Simulation summary

| Compound | System | Theory | Remark | Isotropic component of the ¹⁷⁷Hf hyperfine tensor [MHz] | b(¹⁷⁷Hf) in A∥ = a + 2b [MHz] |
|---|---|---|---|---|---|
| baddeleyite-type HfO₂ | F interstitial complexed with a H interstitial, charge +1, spin 1/2, about C1 symmetry, nucleus: Hf with 7 O at 2.05 to 2.24 Å, 3.06 Å from the atom with the most spin | DD-PBE0 on HSE06 geometries | the isotropic part lacks core polarization | -6.13 | -0.18 |